Calculated properties

Calculations on Ga on Al's site in CuAl2 [I4/mcm] with DFT (PBEsol) (remark: not checked against measurements) yield a formation energy above that of the most favorable Ga site, at the Cu-rich extreme where the formation energy of a native defect falls to zero of 0.00 eV, a formation energy above that of the most favorable Ga site, at the Al-rich extreme where the formation energy of a native defect falls to zero of 0.25 eV and an E$_{f}$ − E$_{f}$,min for Ga sites at mid-range chemical potentials of 0.00 eV. Calculations on gallium on the titanium site in TiSi$_{2}$ [Fddd, No. 70] (cell axes in order of increasing length a, b, c) with r2SCAN meta-GGA (remark: not checked against measurements) yield a formation energy above that of the most favorable Ga site, at the Ti-rich extreme where the formation energy of a native defect falls to zero of 4.34 eV, a formation energy above that of the most favorable Ga site, at the Si-rich extreme where the formation energy of a native defect falls to zero of 0.00 eV and an E$_{f}$ − E$_{f}$,min for Ga sites at mid-range chemical potentials of 1.60 eV.